Calculated properties

Task: estimate the PBEsol on HSE06 geometries result for W at the Hf position complexed with a vacant O site in HZO (HfZrO₄) (Pc) (polar orthorhombic phase, Hf and Zr in alternate (001) planes, charge +1, spin 1/2, on the O site with 2 Hf and 2 Zr at a mean 2.19 Å, about C1 symmetry, nucleus: Zr with 6 O at 2.03 to 2.34 Å, 3.35 Å from the atom with the most spin) (remark: hardly checked against measurements for such a metal; the isotropic part lacks core polarization).
Answer: ⁹¹Zr anisotropic hyperfine coupling constant b (A∥ = a + 2b) 0.88 MHz

Q: What does HSE give for In at the Zr position in m-zirconia (charge 0, spin 1/2, about C1 symmetry, nucleus: Zr with 7 O at 2.09 to 2.20 Å, 2.09 Å from the atom with the most spin) (remark: a lower, rearranged state exists; the isotropic part lacks core polarization)?
A: The ⁹¹Zr anisotropic hyperfine coupling constant b (A∥ = a + 2b) is -0.61 MHz.